Simulation summary

Task: estimate the DFT (r2SCAN) result for an In atom (with a share of the trapped electrons; neighbours O at 2.07, 2.19, 2.39, 2.43 and 2.49 Å; nearest metal Ga at 2.71 Å; 2.65 Å from the defect) at interstitial H (charge -1; as a hydroxyl; nearest metals Ga at 2.3 Å, Ga at 2.4 Å, In at 2.6 Å, In at 2.8 Å and Ga at 3.0 Å) in amorphous In-Ga mixed oxide with a molar In-to-Ga ratio of 2:1 (remark: a learned potential made the glass; it may ionize in a larger cell; metals trap two of the electrons, and in HSE06 such forms are almost never as stable as charge +1; includes a lasting rearrangement of the glass).
Answer: additional s electron count in the atom's sphere compared with its defect-free value 0.12

Task: estimate the DFT (r2SCAN) result for a Zn atom (with a share of the trapped electrons; neighbours O at 1.95, 1.95 and 2.03 Å; nearest metal Zn at 2.69 Å; 2.57 Å from the defect) at interstitial H (charge -1; as a hydroxyl; nearest metals Zn at 2.4 Å, Zn at 2.6 Å, Zn at 2.7 Å, Zn at 2.9 Å and Zn at 3.0 Å) in amorphous In-Zn mixed oxide with a molar In-to-Zn ratio of 1:5 (remark: a learned potential made the glass; it may ionize in a larger cell; metals trap two of the electrons, and in HSE06 such forms are almost never as stable as charge +1).
Answer: additional s electron count in the atom's sphere compared with its defect-free value 0.06